At the r2SCAN level, C3 La2 N6 (C2/c) shows a high-frequency dielectric constant ε∞ (r2SCAN) of 4.51.

According to r2SCAN, ullmannite-type IrSbSe has a high-frequency dielectric constant ε∞ (r2SCAN) of 15.90.

At the r2SCAN level, Ca3AlSb3 (calcium aluminum antimonide) (Pnma) shows a high-frequency dielectric constant ε∞ (r2SCAN) of 10.27.

According to r2SCAN, 1T-ZrSe2 has a high-frequency dielectric constant ε∞ (r2SCAN) of 10.65.